formula; symmetry; case; method; remark; result
CsCl-type WTa; -; -; PET-OMat-S (machine-learned potential); -; "longitudinal sound speed in the polycrystalline material 4.276 km s⁻¹; shear sound speed (polycrystalline) 1.928 km s⁻¹; Debye temperature Θ_D from the average sound velocity 251.3 K"
InAlZr4N2; P-6m2, No. 187; -; PET-OMAD-S (machine-learned potential); -; incompressibility 131 GPa
Lu2Si2O7; Fd-3m; -1% uniaxial strain along [110]; PBEsol; doubtful; m_h* (harmonic average over directions) 1.321 mₑ
Ga3Al3N4As2; Pmm2; -1% uniaxial strain along [010]; r2SCAN; -; "a 3.422 Å; unit-cell parameter b 3.429 Å; c-axis lattice parameter 14.41 Å; theoretical density 4.870 g/cm³; average nearest-neighbor distance ⟨d_NN⟩ 2.030 Å; shortest center-to-vertex distance in the As coordination polyhedron 2.333 Å"